We ran PBEsol on CsRb3Ba4I12 [Pm, #6] and found that its mean distance from Cs to its 8 nearest neighbours is 3.877 Å and its mean distance from Rb to its 8 nearest neighbours is 3.794 Å.